At the r²SCAN+rVV10 level, an NbOI2-type monolayer of NbOBr2 (at +2% biaxial strain, uniform polarization reversal at fixed lattice, s is the path length over all atoms) (remark: not checked against measurements) shows an energy relative to the start at s = 0.06 Å of 7.3 meV per 8-atom cell, an energy relative to the start at s = 0.12 Å of 37.4 meV per 8-atom cell, an energy relative to the start at s = 0.2 Å of 73.4 meV per 8-atom cell, an energy relative to the start at s = 0.29 Å of 32.6 meV per 8-atom cell and an energy relative to the start at s = 0.38 Å of 13.7 meV per 8-atom cell.